1. KAuCl4 [No. 15]: PBEsol (remark: doubtful) electron effective mass m* 3.79 mₑ
2. Mo3WTe2S2Se4 [No. 6], 2/2 SL: rev-vdW-DF2 electron effective mass m* 0.67 mₑ